crystal & space group & system & functional & result \\
\hline
Ge3SiC & Cm, #8 & - & MACE-MPA-0 (machine-learned potential) & Debye temperature from elastic constants 353.9 K \\
Fe5B2Si & Fmmm, #69 & gallium-for-silicon substitution (GaSi), substitution level 1/4 & HSE & electronic DOS in a window of about ±0.4 eV centered on the Fermi energy 0.277 states/eV per atom; spin polarisation near the Fermi level -35.15 %; cell spin magnetic moment 49.2 μ_B; maximum local spin moment 2.806 μ_B \\